Y2Bi2O7 (P21)
functional: r2SCAN
formation energy: -2.32 eV/atom

V5Ga3 (I-4m2)
functional: r2SCAN
shear modulus G: 64.2 GPa
elastic modulus (E): 171 GPa
Poisson's ratio (μ): 0.33
mass density: 7.07 g/cm3
modulus of hydrostatic compression: 171 GPa
universal anisotropy index A^U: 4.2

Dy2(SO3)2(SO4)·2H2O (C2/c)
functional: r2SCAN
shear modulus G: 33.6 GPa
elastic modulus (E): 85.9 GPa
Poisson's ratio (μ): 0.28
mass density: 4.19 g/cm3
modulus of hydrostatic compression: 62.2 GPa
universal anisotropy index A^U: 1.6

FeCo3Al4 (P4/mmm)
functional: r2SCAN
resistivity–mean free path product along the worst axis: 23.3 ×10⁻¹⁶ Ω m²

Rb2BiPuSe4 (P2/m)
functional: r2SCAN+rVV10
energy above the convex hull: 0.0 meV/atom
atomization energy per atom: 3.71 eV/atom
mass density: 6.15 g/cm3
E_form (SOC): -1.322 eV/atom

Ca2GeS4 (Ama2)
functional: r2SCAN
electron effective mass along c: 0.50 m_e
effective electron mass in the a direction: 0.67 m_e
b-axis electron effective mass: 0.74 m_e

Mg2InSn (P4/mmm)
functional: r2SCAN
interband part of Im ε(ω) at a photon energy of 3 eV: 12
interband part of Im ε(ω) at a photon energy of 5 eV: 1.7

NiAgSn2 (P-3m1)
functional: r2SCAN
resistivity–mean free path product along the worst axis: 17.4 ×10⁻¹⁶ Ω m²